Task: estimate the r²SCAN+rVV10 result for Ti2TaNbAl10Hg2 (space group Pmm2) (close pair).
Answer: density of states within about 0.4 eV of the Fermi level 0.463 states/eV per atom

Q: What does OFR2 give for Ti2Mo6CN3 (space group C2)?
A: The density of states within about 0.4 eV of the Fermi level is 0.474 states/eV per atom.

Task: estimate the DFT-r2SCAN result for C1 Hf4 N5 Ti2 (space group P1).
Answer: density of states within about 0.4 eV of the Fermi level 0.310 states/eV per atom

Task: estimate the DFT (LDA) result for Al3 Ga3 N5 Sb1 (space group P3m1).
Answer: density of states within about 0.4 eV of the Fermi level 0.100 states/eV per atom

Task: estimate the DFT-r2SCAN result for Au3 Ga1 In1 Sn1 (space group P2<sub>1</sub>/m).
Answer: density of states within about 0.4 eV of the Fermi level 0.325 states/eV per atom

Task: estimate the DFT-r2SCAN result for Co5NiS8 (space group F-43m).
Answer: density of states within about 0.4 eV of the Fermi level 0.598 states/eV per atom

Task: estimate the HSE03 result for a neutral Ge vacancy (site 4 of 5) in Ge9C (space group Cm) (30-atom cell).
Answer: density of states within about 0.4 eV of the Fermi level 0.180 states/eV per atom

Q: What does DFT-HSE06 give for a neutral copper vacancy (VCu) (3-fold site) in As4 Cu4 Sr3 (space group P-3m1) (33-atom simulation cell)?
A: The density of states within about 0.4 eV of the Fermi level is 0.358 states/eV per atom.

Task: estimate the DFT (LDA) result for Au2 Ti1 Zn2 (space group Cmcm).
Answer: density of states within about 0.4 eV of the Fermi level 0.460 states/eV per atom

Q: What does v2-sregTM give for TiAgAl5 (space group Cm)?
A: The density of states within about 0.4 eV of the Fermi level is 0.473 states/eV per atom.

Task: estimate the DFT-HSE06 result for a neutral indium vacancy (VIn) (site 1 of 3) in Ag1 Ca2 In8 (space group P4/mmm) (33-atom simulation cell).
Answer: density of states within about 0.4 eV of the Fermi level 0.363 states/eV per atom

Task: estimate the DFT-PBEsol result for a neutral Ge vacancy in La2Fe2GeSi (space group P4mm) (24-atom cell).
Answer: density of states within about 0.4 eV of the Fermi level 1.069 states/eV per atom